First-principles data

A neutral In-on-Sb antisite defect (In_Sb) in tetragonal Pd6InSb [P4/mmm, No. 123] (relative to the pure elements, supercell of 32 atoms) was studied in rev-vdW-DF2 (remark: doubtful: it includes the strain energy of another functional's geometry), where its formation energy E_f equals -0.36 eV.

Within DFT (LDA), a neutral As-on-Al antisite defect (As_Al) (site 1 of 2) in monoclinic Ga6Al2P3As5 [Pm, No. 6] (relative to the pure elements, supercell of 32 atoms) (remark: doubtful: it includes the strain energy of another functional's geometry) is found to have a formation energy E_f of 2.51 eV.

A neutral C-site vacancy (V_C) in tetragonal CSi7 [P-4m2, No. 115] (carbon-rich, 32 atoms/cell) was studied in DFT (r2SCAN), where its formation energy E_f equals 0.99 eV.

Within TPSS, orthorhombic IrPTe [Pmn21, No. 31] is found to have a calculated band-gap energy of 0.31 eV.

monoclinic HfH2Se2 [C2/m, No. 12] was studied in r2SCAN+SOC (remark: doubtful: it includes the strain energy of another functional's geometry), where its formation energy equals -0.92 eV per atom.

Within DFT (r2SCAN), a neutral Al-site vacancy (V_Al) (site 2 of 2) in tetragonal La5InAl4 [P4/mmm, No. 123] (40 atoms/cell) is found to have a DOS within ~0.4 eV of E_F of 0.569 states/eV per atom.

A neutral Li interstitial in Ge8SSe6Te [P1] (32-atom cell) was studied in optB88-vdW, where its calculated gap between the highest occupied and lowest unoccupied levels equals 0.000 eV.

Within r2SCAN+SOC, a neutral Te-site vacancy (V_Te) (next to 3 Mg and 1 Zn) in trigonal MgZn2Se2Te [P3m1, No. 156] (relative to the pure elements, supercell of 48 atoms) (remark: doubtful: it includes the strain energy of another functional's geometry) is found to have a formation energy E_f of 3.06 eV.